First-principles data

| Formula | Symmetry | Method | Vibrational Helmholtz energy A_vib at 50 K [meV atom⁻¹] | Vibrational Helmholtz energy A_vib at 100 K [meV atom⁻¹] | Vibrational Helmholtz energy A_vib at 200 K [meV atom⁻¹] | Vibrational Helmholtz energy A_vib at 298 K [meV atom⁻¹] | Vibrational Helmholtz energy A_vib at 600 K [meV atom⁻¹] | Vibrational Helmholtz energy A_vib at 1000 K [meV atom⁻¹] |
|---|---|---|---|---|---|---|---|---|
| B1 Cl6 Sc4 | Pbam, no. 55 | DFT-r2SCAN | 42 | 40 | 26 | 2 | -111 | -320 |
| Cu2ZnGeTe2S2 | C2 | DFT-r2SCAN | 30 | 25 | 4 | -28 | -168 | -413 |
| Ga1 N1 O1 Zn1 | Pmc21, no. 26 | DFT-r2SCAN | 68 | 66 | 57 | 41 | -45 | -213 |
| Cr3 Mg2 Ni1 S8 | R-3m, no. 166 | DFT-r2SCAN | 46 | 44 | 32 | 11 | -93 | -290 |